Calculated properties

* amorphous SiO2 with 4.1 OH per nm², tetrakis(dimethylamido)hafnium adsorbed on a full inhibitor layer of butylphosphonic acid (bound by BuPO3H2 + OH* → PC4H10O3* + H2O; 3.4 per nm²), 1.45 nm² cell: r2SCAN+rVV10 (remark: not checked against measurements; one patch of a glass that a learned potential made; the slab has a lower form) energy change on adsorption of the intact molecule (negative if bound) -0.79 eV
* amorphous Al2O3 with 7.2 OH per nm², H2 adsorbed on a full inhibitor layer of iodoethane (bound by EtI + H* → C2H5* + HI; 4.5 per nm²), 1.11 nm² cell: ωB97M-V//r2SCAN+rVV10 (remark: r2SCAN+rVV10 missed its lab check on layers' densities and losses; one patch of a glass that a learned potential made; the slab has a lower form) energy change on adsorption of the intact molecule (negative if bound) -0.15 eV
* bare W(110) slab, H2O adsorbed on a full inhibitor layer of ethanol (bound by EtOH → C2H5O* + ½ H2; 6.7 per nm²), 1.48 nm² supercell: r2SCAN+rVV10 (remark: this method missed its lab check on layers' densities and losses; includes a rearrangement of the surface) energy change on adsorption of the intact molecule (negative if bound) -0.53 eV
* amorphous HfO2 with 6.7 OH per nm², tricarbonyl(trimethylenemethane)ruthenium adsorbed on a full inhibitor layer of acetylacetone (enol) (bound by Hacac + OH* → C5H7O2* + H2O; 3.3 per nm²), 1.19 nm² cell: r2SCAN+rVV10 (remark: not checked against measurements; one patch of a glass that a learned potential made) energy change on adsorption of the intact molecule (negative if bound) -0.55 eV
* pristine TiN(100), HfCl4 adsorbed on a full inhibitor layer of acetic acid (bound by AcOH → C2H3O2* + ½ H2; 5.6 per nm²), 1.78 nm² supercell: optB88-vdW//r2SCAN+rVV10 (remark: not checked against measurements) energy change on adsorption of the intact molecule (negative if bound) -0.49 eV
* bare Ru(0001) slab, tricarbonyl(trimethylenemethane)ruthenium adsorbed on a full inhibitor layer of isopropanol (bound by iPrOH → C3H7O* + ½ H2; 3.8 per nm²), 1.57 nm² supercell: optB88-vdW//r2SCAN+rVV10 (remark: not checked against measurements; it binds more strongly between the inhibitors) energy change on adsorption of the intact molecule (negative if bound) -0.59 eV
* OH-terminated amorphous TiO2 (4.1 OH nm⁻²), bis(ethylcyclopentadienyl)ruthenium adsorbed, 1.46 nm² supercell: HSE06-D3(BJ)//r2SCAN+rVV10 (remark: not checked against measurements; one patch of a glass that a learned potential made) energy change on adsorption of the intact molecule (negative if bound) -1.48 eV
* amorphous Si3N4 with surface densities of 4.3 NH2 and 4.3 NH per nm², Mo(CO)6 adsorbed on a full inhibitor layer of 2,2,6,6-tetramethyl-3,5-heptanedione (enol) (bound by Hthd + NH2* → C11H19O2* + NH3; 1.7 per nm²), less one molecule per cell,, 1.16 nm² supercell: ωB97M-V//r2SCAN+rVV10 (remark: not checked against measurements; one patch of a glass that a learned potential made; the reference layer relaxed to a lower form; the slab has a lower form) energy change on adsorption of the intact molecule (negative if bound) -0.74 eV